Computed values

MoSi15C16 (I-43m), element: Mo
functional: a learned potential, harmonic, on a structure that the potential relaxed and DFT didn't
lowest Γ-point optical phonon frequency from a machine-learned potential (negative if imaginary): 165 cm^-1
maximum phonon frequency at Γ from a machine-learned interatomic potential (no NAC): 881 cm^-1
minimum phonon frequency over cell-doubling q-points with a machine-learned interatomic potential (negative values denote imaginary frequencies): 129 cm^-1
MLIP minimum phonon frequency ω_min (negative if imaginary, otherwise 0): 0 cm^-1
maximum phonon frequency (machine-learning potential): 960 cm^-1
⟨ωph⟩ (ML potential): 586 cm^-1

Mg8Cd16Zn7MnSe32 (I-4), element: Mn
functional: a learned potential, harmonic, on a structure that the potential relaxed and DFT didn't
lowest Γ-point optical phonon frequency from a machine-learned potential (negative if imaginary): 39 cm^-1
maximum phonon frequency at Γ from a machine-learned interatomic potential (no NAC): 316 cm^-1
minimum phonon frequency over cell-doubling q-points with a machine-learned interatomic potential (negative values denote imaginary frequencies): 26 cm^-1
MLIP minimum phonon frequency ω_min (negative if imaginary, otherwise 0): 0 cm^-1
maximum phonon frequency (machine-learning potential): 318 cm^-1
⟨ωph⟩ (ML potential): 153 cm^-1

Y7FeAl24O48 (C2), element: Fe
functional: a learned potential, harmonic, on a structure that the potential relaxed and DFT didn't
lowest Γ-point optical phonon frequency from a machine-learned potential (negative if imaginary): 82 cm^-1
maximum phonon frequency at Γ from a machine-learned interatomic potential (no NAC): 950 cm^-1
minimum phonon frequency over cell-doubling q-points with a machine-learned interatomic potential (negative values denote imaginary frequencies): 64 cm^-1
MLIP minimum phonon frequency ω_min (negative if imaginary, otherwise 0): 0 cm^-1
maximum phonon frequency (machine-learning potential): 950 cm^-1
⟨ωph⟩ (ML potential): 462 cm^-1

GdCuO3 (R-3c)
functional: a learned potential, harmonic, on a structure that the potential relaxed and DFT didn't
lowest Γ-point optical phonon frequency from a machine-learned potential (negative if imaginary): 44 cm^-1
maximum phonon frequency at Γ from a machine-learned interatomic potential (no NAC): 641 cm^-1
minimum phonon frequency over cell-doubling q-points with a machine-learned interatomic potential (negative values denote imaginary frequencies): 42 cm^-1
MLIP minimum phonon frequency ω_min (negative if imaginary, otherwise 0): 0 cm^-1
maximum phonon frequency (machine-learning potential): 641 cm^-1
⟨ωph⟩ (ML potential): 310 cm^-1

Ba3RuO7 (P4/mbm)
functional: a learned potential, harmonic, on a structure that the potential relaxed and DFT didn't
lowest Γ-point optical phonon frequency from a machine-learned potential (negative if imaginary): -143 cm^-1
maximum phonon frequency at Γ from a machine-learned interatomic potential (no NAC): 715 cm^-1
minimum phonon frequency over cell-doubling q-points with a machine-learned interatomic potential (negative values denote imaginary frequencies): -134 cm^-1
MLIP minimum phonon frequency ω_min (negative if imaginary, otherwise 0): -143 cm^-1
maximum phonon frequency (machine-learning potential): 715 cm^-1

Ag2Ta4O11 (R-3c)
functional: a learned potential, harmonic, on a structure that the potential relaxed and DFT didn't
lowest Γ-point optical phonon frequency from a machine-learned potential (negative if imaginary): 35 cm^-1
maximum phonon frequency at Γ from a machine-learned interatomic potential (no NAC): 898 cm^-1
minimum phonon frequency over cell-doubling q-points with a machine-learned interatomic potential (negative values denote imaginary frequencies): 31 cm^-1
MLIP minimum phonon frequency ω_min (negative if imaginary, otherwise 0): 0 cm^-1
maximum phonon frequency (machine-learning potential): 907 cm^-1
⟨ωph⟩ (ML potential): 344 cm^-1

Lu3AlO6 (R-3)
functional: a learned potential, harmonic, on a structure that the potential relaxed and DFT didn't
lowest Γ-point optical phonon frequency from a machine-learned potential (negative if imaginary): 97 cm^-1
maximum phonon frequency at Γ from a machine-learned interatomic potential (no NAC): 673 cm^-1
minimum phonon frequency over cell-doubling q-points with a machine-learned interatomic potential (negative values denote imaginary frequencies): 69 cm^-1
MLIP minimum phonon frequency ω_min (negative if imaginary, otherwise 0): 0 cm^-1
maximum phonon frequency (machine-learning potential): 702 cm^-1
⟨ωph⟩ (ML potential): 359 cm^-1

Hf2(CN2)N2 (P-3m1)
functional: a learned potential, harmonic, on a structure that the potential relaxed and DFT didn't
lowest Γ-point optical phonon frequency from a machine-learned potential (negative if imaginary): 116 cm^-1
maximum phonon frequency at Γ from a machine-learned interatomic potential (no NAC): 2093 cm^-1
minimum phonon frequency over cell-doubling q-points with a machine-learned interatomic potential (negative values denote imaginary frequencies): 15 cm^-1
MLIP minimum phonon frequency ω_min (negative if imaginary, otherwise 0): 0 cm^-1
maximum phonon frequency (machine-learning potential): 2278 cm^-1
⟨ωph⟩ (ML potential): 497 cm^-1

ZnRhB4C16N16 (C2/m)
functional: a learned potential, harmonic, on a structure that the potential relaxed and DFT didn't
lowest Γ-point optical phonon frequency from a machine-learned potential (negative if imaginary): 39 cm^-1
maximum phonon frequency at Γ from a machine-learned interatomic potential (no NAC): 2339 cm^-1
minimum phonon frequency over cell-doubling q-points with a machine-learned interatomic potential (negative values denote imaginary frequencies): 22 cm^-1
MLIP minimum phonon frequency ω_min (negative if imaginary, otherwise 0): 0 cm^-1
maximum phonon frequency (machine-learning potential): 2339 cm^-1
⟨ωph⟩ (ML potential): 651 cm^-1

olivine-type NaGdGeO4
functional: a learned potential, harmonic, on a structure that the potential relaxed and DFT didn't
lowest Γ-point optical phonon frequency from a machine-learned potential (negative if imaginary): 61 cm^-1
maximum phonon frequency at Γ from a machine-learned interatomic potential (no NAC): 840 cm^-1
minimum phonon frequency over cell-doubling q-points with a machine-learned interatomic potential (negative values denote imaginary frequencies): 40 cm^-1
MLIP minimum phonon frequency ω_min (negative if imaginary, otherwise 0): 0 cm^-1
maximum phonon frequency (machine-learning potential): 846 cm^-1
⟨ωph⟩ (ML potential): 345 cm^-1

Sc2(CN2)3 (R-3c)
functional: a learned potential, harmonic, on a structure that the potential relaxed and DFT didn't
lowest Γ-point optical phonon frequency from a machine-learned potential (negative if imaginary): 74 cm^-1
maximum phonon frequency at Γ from a machine-learned interatomic potential (no NAC): 2283 cm^-1
minimum phonon frequency over cell-doubling q-points with a machine-learned interatomic potential (negative values denote imaginary frequencies): 50 cm^-1
MLIP minimum phonon frequency ω_min (negative if imaginary, otherwise 0): 0 cm^-1
maximum phonon frequency (machine-learning potential): 2390 cm^-1
⟨ωph⟩ (ML potential): 610 cm^-1

Hf14ZrMoO32 (P1), element: Mo
functional: a learned potential, harmonic, on a structure that the potential relaxed and DFT didn't
lowest Γ-point optical phonon frequency from a machine-learned potential (negative if imaginary): 95 cm^-1
maximum phonon frequency at Γ from a machine-learned interatomic potential (no NAC): 797 cm^-1
minimum phonon frequency over cell-doubling q-points with a machine-learned interatomic potential (negative values denote imaginary frequencies): 64 cm^-1
MLIP minimum phonon frequency ω_min (negative if imaginary, otherwise 0): 0 cm^-1
maximum phonon frequency (machine-learning potential): 811 cm^-1
⟨ωph⟩ (ML potential): 379 cm^-1

Sr2SnO4 (Pbam)
functional: a learned potential, harmonic, on a structure that the potential relaxed and DFT didn't
lowest Γ-point optical phonon frequency from a machine-learned potential (negative if imaginary): 95 cm^-1
maximum phonon frequency at Γ from a machine-learned interatomic potential (no NAC): 622 cm^-1
minimum phonon frequency over cell-doubling q-points with a machine-learned interatomic potential (negative values denote imaginary frequencies): 55 cm^-1
MLIP minimum phonon frequency ω_min (negative if imaginary, otherwise 0): 0 cm^-1
maximum phonon frequency (machine-learning potential): 668 cm^-1
⟨ωph⟩ (ML potential): 304 cm^-1

TaNb2O7F (Cmmm)
functional: a learned potential, harmonic, on a structure that the potential relaxed and DFT didn't
lowest Γ-point optical phonon frequency from a machine-learned potential (negative if imaginary): -348 cm^-1
maximum phonon frequency at Γ from a machine-learned interatomic potential (no NAC): 896 cm^-1
minimum phonon frequency over cell-doubling q-points with a machine-learned interatomic potential (negative values denote imaginary frequencies): -324 cm^-1
MLIP minimum phonon frequency ω_min (negative if imaginary, otherwise 0): -348 cm^-1
maximum phonon frequency (machine-learning potential): 1075 cm^-1

TlCu7In8S16 (I-4), element: Tl
functional: a learned potential, harmonic, on a structure that the potential relaxed and DFT didn't
lowest Γ-point optical phonon frequency from a machine-learned potential (negative if imaginary): -35 cm^-1
maximum phonon frequency at Γ from a machine-learned interatomic potential (no NAC): 357 cm^-1
minimum phonon frequency over cell-doubling q-points with a machine-learned interatomic potential (negative values denote imaginary frequencies): -36 cm^-1
MLIP minimum phonon frequency ω_min (negative if imaginary, otherwise 0): -36 cm^-1
maximum phonon frequency (machine-learning potential): 359 cm^-1

Al2Se2S (Cc)
functional: a learned potential, harmonic, on a structure that the potential relaxed and DFT didn't
lowest Γ-point optical phonon frequency from a machine-learned potential (negative if imaginary): 75 cm^-1
maximum phonon frequency at Γ from a machine-learned interatomic potential (no NAC): 501 cm^-1
minimum phonon frequency over cell-doubling q-points with a machine-learned interatomic potential (negative values denote imaginary frequencies): 50 cm^-1
MLIP minimum phonon frequency ω_min (negative if imaginary, otherwise 0): 0 cm^-1
maximum phonon frequency (machine-learning potential): 547 cm^-1
⟨ωph⟩ (ML potential): 239 cm^-1

KNi3Ge2 (P63/mmc)
functional: a learned potential, harmonic, on a structure that the potential relaxed and DFT didn't
lowest Γ-point optical phonon frequency from a machine-learned potential (negative if imaginary): 31 cm^-1
maximum phonon frequency at Γ from a machine-learned interatomic potential (no NAC): 283 cm^-1
minimum phonon frequency over cell-doubling q-points with a machine-learned interatomic potential (negative values denote imaginary frequencies): 21 cm^-1
MLIP minimum phonon frequency ω_min (negative if imaginary, otherwise 0): 0 cm^-1
maximum phonon frequency (machine-learning potential): 295 cm^-1
⟨ωph⟩ (ML potential): 164 cm^-1

Ba16SbP7O24N8 (Cm)
functional: a learned potential, harmonic, on a structure that the potential relaxed and DFT didn't
lowest Γ-point optical phonon frequency from a machine-learned potential (negative if imaginary): -35 cm^-1
maximum phonon frequency at Γ from a machine-learned interatomic potential (no NAC): 1098 cm^-1
minimum phonon frequency over cell-doubling q-points with a machine-learned interatomic potential (negative values denote imaginary frequencies): -41 cm^-1
MLIP minimum phonon frequency ω_min (negative if imaginary, otherwise 0): -41 cm^-1
maximum phonon frequency (machine-learning potential): 1121 cm^-1

ordered Sc2Sn0.25Si1.75O7 (Cm)
functional: a learned potential, harmonic, on a structure that the potential relaxed and DFT didn't
lowest Γ-point optical phonon frequency from a machine-learned potential (negative if imaginary): -47 cm^-1
maximum phonon frequency at Γ from a machine-learned interatomic potential (no NAC): 1204 cm^-1
minimum phonon frequency over cell-doubling q-points with a machine-learned interatomic potential (negative values denote imaginary frequencies): -49 cm^-1
MLIP minimum phonon frequency ω_min (negative if imaginary, otherwise 0): -49 cm^-1
maximum phonon frequency (machine-learning potential): 1242 cm^-1

Bi4Ta2O11 (P-1)
functional: a learned potential, harmonic, on a structure that the potential relaxed and DFT didn't
lowest Γ-point optical phonon frequency from a machine-learned potential (negative if imaginary): 39 cm^-1
maximum phonon frequency at Γ from a machine-learned interatomic potential (no NAC): 913 cm^-1
minimum phonon frequency over cell-doubling q-points with a machine-learned interatomic potential (negative values denote imaginary frequencies): 20 cm^-1
MLIP minimum phonon frequency ω_min (negative if imaginary, otherwise 0): 0 cm^-1
maximum phonon frequency (machine-learning potential): 914 cm^-1
⟨ωph⟩ (ML potential): 299 cm^-1

WP2O7 (Pa-3)
functional: a learned potential, harmonic, on a structure that the potential relaxed and DFT didn't
lowest Γ-point optical phonon frequency from a machine-learned potential (negative if imaginary): -116 cm^-1
maximum phonon frequency at Γ from a machine-learned interatomic potential (no NAC): 1233 cm^-1
minimum phonon frequency over cell-doubling q-points with a machine-learned interatomic potential (negative values denote imaginary frequencies): -122 cm^-1
MLIP minimum phonon frequency ω_min (negative if imaginary, otherwise 0): -122 cm^-1
maximum phonon frequency (machine-learning potential): 1233 cm^-1

Sc2Si3O9 (P63/mcm)
functional: a learned potential, harmonic, on a structure that the potential relaxed and DFT didn't
lowest Γ-point optical phonon frequency from a machine-learned potential (negative if imaginary): 88 cm^-1
maximum phonon frequency at Γ from a machine-learned interatomic potential (no NAC): 1139 cm^-1
minimum phonon frequency over cell-doubling q-points with a machine-learned interatomic potential (negative values denote imaginary frequencies): 72 cm^-1
MLIP minimum phonon frequency ω_min (negative if imaginary, otherwise 0): 0 cm^-1
maximum phonon frequency (machine-learning potential): 1212 cm^-1
⟨ωph⟩ (ML potential): 507 cm^-1

Cu3CdNi4V16O48 (C2), element: Cd
functional: a learned potential, harmonic, on a structure that the potential relaxed and DFT didn't
lowest Γ-point optical phonon frequency from a machine-learned potential (negative if imaginary): 15 cm^-1
maximum phonon frequency at Γ from a machine-learned interatomic potential (no NAC): 1030 cm^-1
minimum phonon frequency over cell-doubling q-points with a machine-learned interatomic potential (negative values denote imaginary frequencies): 31 cm^-1
MLIP minimum phonon frequency ω_min (negative if imaginary, otherwise 0): 0 cm^-1
maximum phonon frequency (machine-learning potential): 1041 cm^-1
⟨ωph⟩ (ML potential): 396 cm^-1

johachidolite CaAlB3O7
functional: a learned potential, harmonic, on a structure that the potential relaxed and DFT didn't
lowest Γ-point optical phonon frequency from a machine-learned potential (negative if imaginary): 120 cm^-1
maximum phonon frequency at Γ from a machine-learned interatomic potential (no NAC): 1262 cm^-1
minimum phonon frequency over cell-doubling q-points with a machine-learned interatomic potential (negative values denote imaginary frequencies): 81 cm^-1
MLIP minimum phonon frequency ω_min (negative if imaginary, otherwise 0): 0 cm^-1
maximum phonon frequency (machine-learning potential): 1436 cm^-1
⟨ωph⟩ (ML potential): 618 cm^-1

Bi8Rh8O27 (R3m)
functional: a learned potential, harmonic, on a structure that the potential relaxed and DFT didn't
lowest Γ-point optical phonon frequency from a machine-learned potential (negative if imaginary): -26 cm^-1
maximum phonon frequency at Γ from a machine-learned interatomic potential (no NAC): 700 cm^-1
minimum phonon frequency over cell-doubling q-points with a machine-learned interatomic potential (negative values denote imaginary frequencies): -26 cm^-1
MLIP minimum phonon frequency ω_min (negative if imaginary, otherwise 0): -26 cm^-1
maximum phonon frequency (machine-learning potential): 702 cm^-1

Ni8Co3Sn(PO4)8 (P1)
functional: a learned potential, harmonic, on a structure that the potential relaxed and DFT didn't
lowest Γ-point optical phonon frequency from a machine-learned potential (negative if imaginary): 73 cm^-1
maximum phonon frequency at Γ from a machine-learned interatomic potential (no NAC): 1147 cm^-1
minimum phonon frequency over cell-doubling q-points with a machine-learned interatomic potential (negative values denote imaginary frequencies): 45 cm^-1
MLIP minimum phonon frequency ω_min (negative if imaginary, otherwise 0): 0 cm^-1
maximum phonon frequency (machine-learning potential): 1158 cm^-1
⟨ωph⟩ (ML potential): 470 cm^-1

Ag8MnGa7O16 (C2/m)
functional: a learned potential, harmonic, on a structure that the potential relaxed and DFT didn't
lowest Γ-point optical phonon frequency from a machine-learned potential (negative if imaginary): 31 cm^-1
maximum phonon frequency at Γ from a machine-learned interatomic potential (no NAC): 725 cm^-1
minimum phonon frequency over cell-doubling q-points with a machine-learned interatomic potential (negative values denote imaginary frequencies): 17 cm^-1
MLIP minimum phonon frequency ω_min (negative if imaginary, otherwise 0): 0 cm^-1
maximum phonon frequency (machine-learning potential): 738 cm^-1
⟨ωph⟩ (ML potential): 334 cm^-1

Ca4Al6O13 (I-43m)
functional: a learned potential, harmonic, on a structure that the potential relaxed and DFT didn't
lowest Γ-point optical phonon frequency from a machine-learned potential (negative if imaginary): 65 cm^-1
maximum phonon frequency at Γ from a machine-learned interatomic potential (no NAC): 881 cm^-1
minimum phonon frequency over cell-doubling q-points with a machine-learned interatomic potential (negative values denote imaginary frequencies): 77 cm^-1
MLIP minimum phonon frequency ω_min (negative if imaginary, otherwise 0): 0 cm^-1
maximum phonon frequency (machine-learning potential): 924 cm^-1
⟨ωph⟩ (ML potential): 437 cm^-1

perovskite LaYO3
functional: a learned potential, harmonic, on a structure that the potential relaxed and DFT didn't
lowest Γ-point optical phonon frequency from a machine-learned potential (negative if imaginary): 73 cm^-1
maximum phonon frequency at Γ from a machine-learned interatomic potential (no NAC): 621 cm^-1
minimum phonon frequency over cell-doubling q-points with a machine-learned interatomic potential (negative values denote imaginary frequencies): -7 cm^-1
maximum phonon frequency (machine-learning potential): 621 cm^-1

Zr3SiO8 (I-42m)
functional: a learned potential, harmonic, on a structure that the potential relaxed and DFT didn't
lowest Γ-point optical phonon frequency from a machine-learned potential (negative if imaginary): 134 cm^-1
maximum phonon frequency at Γ from a machine-learned interatomic potential (no NAC): 856 cm^-1
minimum phonon frequency over cell-doubling q-points with a machine-learned interatomic potential (negative values denote imaginary frequencies): 41 cm^-1
MLIP minimum phonon frequency ω_min (negative if imaginary, otherwise 0): 0 cm^-1
maximum phonon frequency (machine-learning potential): 1000 cm^-1
⟨ωph⟩ (ML potential): 434 cm^-1

LiCa2LaZr4As8O32 (I-42m), element: Li
functional: a learned potential, harmonic, on a structure that the potential relaxed and DFT didn't
lowest Γ-point optical phonon frequency from a machine-learned potential (negative if imaginary): 65 cm^-1
maximum phonon frequency at Γ from a machine-learned interatomic potential (no NAC): 971 cm^-1
minimum phonon frequency over cell-doubling q-points with a machine-learned interatomic potential (negative values denote imaginary frequencies): 47 cm^-1
MLIP minimum phonon frequency ω_min (negative if imaginary, otherwise 0): 0 cm^-1
maximum phonon frequency (machine-learning potential): 994 cm^-1
⟨ωph⟩ (ML potential): 413 cm^-1

Al2Si2O7 (C2/c)
functional: a learned potential, harmonic, on a structure that the potential relaxed and DFT didn't
lowest Γ-point optical phonon frequency from a machine-learned potential (negative if imaginary): 130 cm^-1
maximum phonon frequency at Γ from a machine-learned interatomic potential (no NAC): 1148 cm^-1
minimum phonon frequency over cell-doubling q-points with a machine-learned interatomic potential (negative values denote imaginary frequencies): 99 cm^-1
MLIP minimum phonon frequency ω_min (negative if imaginary, otherwise 0): 0 cm^-1
maximum phonon frequency (machine-learning potential): 1206 cm^-1
⟨ωph⟩ (ML potential): 547 cm^-1